MgSnF₆ (space group R-3) / r2SCAN / calculated band gap: 6.3 eV